Computed values

crystal  case  functional  remark  min E_seg vs. substitutional solute in bulk W (E_seg < 0: segregation favored) [eV]
Si solute at the Σ5(210)[001] STGB in bcc W  one solute per 0.90 nm² of boundary area  r2SCAN meta-GGA  this method missed its lab check  -2.30